First-principles data

Crystal	Symmetry	Theory	Atomic volume [Å³/atom]
VRu2Zn	P4/mmm	GGA-PBEsol	13.1
ZnCd3SSeTe2	Cm	MACE-MPA-0 (machine-learned potential)	30.4